Within PBEsol+SOC, LaGd2In [P4/mmm] (remark: not the ground state) is found to have a N(E) within ~0.2 eV of EF of 1.060 states/eV per atom, a highest spin magnetic moment among all atomic sites of 6.848 μ_B and a largest orbital moment magnitude on any atom of 0.062 μ_B.
Within MS1, AuRhTe₂ [R-3m] is found to have a N(E) within ~0.2 eV of EF of 0.130 states/eV per atom.
Within optB88-vdW, HfTiCu [P4/nmm] is found to have a N(E) within ~0.2 eV of EF of 0.642 states/eV per atom.
Ta2NbRu [P4/mmm] (-2.25% biaxial strain in the (100) plane) was studied in OFR2, where its N(E) within ~0.2 eV of EF equals 0.514 states/eV per atom, its Fermi-surface average of vF equals 5.507 10⁵ m/s, its elastic strain energy equals 19.41 meV per atom and its average in-plane stress (σxx + σyy)/2 (tensile > 0) equals -8.502 GPa.
Within r2SCAN+SOC, TiSi [Cmcm] is found to have a N(E) within ~0.2 eV of EF of 0.353 states/eV per atom and a Fermi-surface average of vF of 3.397 10⁵ m/s.
Within optB88-vdW, Lu2ScZrP4 [P2/m] is found to have a N(E) within ~0.2 eV of EF of 0.221 states/eV per atom.
Lu₂RuP [Amm2] (at the lattice parameters of La₂RuP) was studied in r²SCAN, where its N(E) within ~0.2 eV of EF equals 0.609 states/eV per atom, its Fermi-surface average of vF equals 3.377 10⁵ m/s, its isotropically averaged Drude plasma energy equals 2.982 eV and its ρ × λ (directional average) equals 21.90 10⁻¹⁶ Ω m².
ZrZnGa [F-43m] (on the lattice of ZrCuGa) was studied in GGA-PBEsol, where its N(E) within ~0.2 eV of EF equals 0.494 states/eV per atom, its Fermi-surface average of vF equals 5.132 10⁵ m/s, its isotropically averaged Drude plasma energy equals 4.533 eV and its ρ × λ (directional average) equals 12.69 10⁻¹⁶ Ω m².
Within GGA-PBEsol, CuO [P4₂/mmc] is found to have a N(E) within ~0.2 eV of EF of 0.557 states/eV per atom, a Fermi-surface average of vF of 2.974 10⁵ m/s, an isotropically averaged Drude plasma energy of 3.689 eV, an ab-plane unscreened plasma frequency of 3.095 eV, a c-axis unscreened plasma energy of 4.655 eV and a ρ × λ (directional average) of 12.00 10⁻¹⁶ Ω m².
Cd₅Cu [Pmmm] was studied in HSE, where its N(E) within ~0.2 eV of EF equals 0.276 states/eV per atom.
As measured, CoPt3 (Cu3Au type, Pm-3m) has an ordered moment of 1.64 μB (for Co, atomically ordered). Within GGA-PBEsol, CoPt3 [C2/m] is found to have a N(E) within ~0.2 eV of EF of 1.137 states/eV per atom, a Fermi-surface average of vF of 3.404 10⁵ m/s, a spin polarization near the Fermi level of -29.61 %, a polycrystalline shear modulus in the Voigt-Reuss-Hill approximation of 106.2 GPa, an E_VRH of 281.4 GPa and a highest spin magnetic moment among all atomic sites of 2.019 μ_B.
Within r2SCAN+D3(BJ), ZrNb₂Se₄Te₂ [P3m1] is found to have a N(E) within ~0.2 eV of EF of 0.590 states/eV per atom.
Within r2SCAN+D3(BJ)-ATM, Y₂LaInO [P4/mmm] is found to have a N(E) within ~0.2 eV of EF of 0.617 states/eV per atom.
Within GGA-PBEsol, 1T-TaSe₂ [P-3m1] (uniaxial strain ∥ [1-100]: +2%) is found to have a N(E) within ~0.2 eV of EF of 0.554 states/eV per atom and a Fermi-surface average of vF of 4.971 10⁵ m/s.
Within LAK, PbSi3Ge4 [R3m] (-1.5% biaxial strain in the (0001) plane) is found to have a N(E) within ~0.2 eV of EF of 0.131 states/eV per atom.
Within GGA-PBEsol, Y2RuMg [P4/mmm] is found to have a N(E) within ~0.2 eV of EF of 0.697 states/eV per atom, a Fermi-surface average of vF of 3.386 10⁵ m/s, a polycrystalline shear modulus in the Voigt-Reuss-Hill approximation of 26.18 GPa, an E_VRH of 68.13 GPa, an elastic stiffness constant C11 of 137.5 GPa and an elastic stiffness constant C12 of 30.19 GPa.
MgScIrNi [F-43m] (at the lattice parameters of MgScIrRh) was studied in r2SCAN+SOC, where its N(E) within ~0.2 eV of EF equals 0.339 states/eV per atom, its highest spin magnetic moment among all atomic sites equals 0.377 μ_B and its largest orbital moment magnitude on any atom equals 0.016 μ_B.
Ti₂Rh [I4/mmm] (biaxially strained by -0.5% in the (100) plane) was studied in r2SCAN+D3(BJ)-ATM, where its N(E) within ~0.2 eV of EF equals 0.424 states/eV per atom, its Fermi-surface average of vF equals 4.396 10⁵ m/s, its elastic strain energy equals 0.790 meV per atom and its average in-plane stress (σxx + σyy)/2 (tensile > 0) equals -1.661 GPa.
Within HSE, MnAu2Ga [Fm-3m] (+1.2% uniaxial strain along [110]) is found to have a N(E) within ~0.2 eV of EF of 0.275 states/eV per atom, a spin polarization near the Fermi level of -15.89 % and a highest spin magnetic moment among all atomic sites of 4.498 μ_B.
Within r2SCAN+D3(BJ), TiSeTe [P-3m1] is found to have a N(E) within ~0.2 eV of EF of 0.410 states/eV per atom.
Ta₄CP₂N [P-3m1] (at the lattice parameters of V₄CP₂N) was studied in r²SCAN, where its N(E) within ~0.2 eV of EF equals 0.365 states/eV per atom.
Within HSE, Ti₂W₅ [R-3m] is found to have a N(E) within ~0.2 eV of EF of 0.666 states/eV per atom.
MgNi [P4/mmm] was studied in LDA, where its N(E) within ~0.2 eV of EF equals 0.528 states/eV per atom.
Within GGA-PBEsol, Y2Ru2Zn [Immm] (+3.6% shear strain between [010] and [100]) is found to have a N(E) within ~0.2 eV of EF of 0.844 states/eV per atom, an elastic strain energy of 3.483 meV per atom and a shearing stress of 1.645 GPa.
Within GGA-PBEsol, BaNiPF [P4/nmm] (biaxially strained by +1.6% in the (001) plane) is found to have a N(E) within ~0.2 eV of EF of 0.404 states/eV per atom, an elastic strain energy of 3.272 meV per atom and an average in-plane stress (σxx + σyy)/2 (tensile > 0) of 1.601 GPa.
Within r2SCAN+SOC, ZrAg5Ga [P4/mmm] is found to have a N(E) within ~0.2 eV of EF of 0.730 states/eV per atom.
Within GGA-PBEsol, Cu3Al [I4/mmm] is found to have a N(E) within ~0.2 eV of EF of 0.310 states/eV per atom and a Fermi-surface average of vF of 9.408 10⁵ m/s.
BaYCu₂Ge₂ [P-3m1] was studied in OFR2, where its N(E) within ~0.2 eV of EF equals 0.473 states/eV per atom.
Within LDA, YCuP [P-6m2] is found to have a N(E) within ~0.2 eV of EF of 0.476 states/eV per atom and a Fermi-surface average of vF of 4.552 10⁵ m/s.
Within BEEF-vdW, PtNb2S4Se2 [C2/m] is found to have a N(E) within ~0.2 eV of EF of 0.185 states/eV per atom.
Within r²SCAN, Li₂IrIn [F-43m] is found to have a N(E) within ~0.2 eV of EF of 0.298 states/eV per atom, a Fermi-surface average of vF of 8.304 10⁵ m/s, an isotropically averaged Drude plasma energy of 6.127 eV and a ρ × λ (directional average) of 11.61 10⁻¹⁶ Ω m².
Within r²SCAN, MgScAg₂ [Fm-3m] (at the lattice parameters of MgScCu₂) is found to have a N(E) within ~0.2 eV of EF of 0.513 states/eV per atom, a Fermi-surface average of vF of 6.203 10⁵ m/s, an isotropically averaged Drude plasma energy of 5.879 eV and a ρ × λ (directional average) of 9.677 10⁻¹⁶ Ω m².